compound & system & functional & remark & arithmetic mean of the Voigt and Reuss bulk moduli [GPa] & Hill average of the shear modulus, μ_H [GPa] \\
\hline
polar Pca2₁ phase of ZrO2 with 12.5 cat.% Sc and compensating vacancies on 3.12% of O sites & zero pressure, one Zr28Sc4O62 SQS & r2SCAN+rVV10 & not checked against measurements; the polar phase is strongly distorted & 199 & 81 \\